Within LAK on r²SCAN geometries, rutile GeO<sub>2</sub> (P42/mnm) containing 2.2×10²¹ cm⁻³ substitutional Nb on Ge sites (6.25% site fraction) (regularly spaced neutral dopants, constrained to the pristine r2SCAN cell, no SO coupling) (remark: not checked against measurements) is found to have a Nb d-band center (majority spin, in the conduction band) relative to the valence band maximum of 4.25 eV, a bottom of the majority-spin Nb d level in the conduction band, above the valence band edge of 3.96 eV, a top of the spin-majority Nb d-derived band in the CB, measured from the VBM of 4.52 eV, a filling of the majority-spin Nb d level in the conduction band of 0.0 % and a PDOS weight on Nb of the majority-spin Nb-d conduction-band level of 75 %.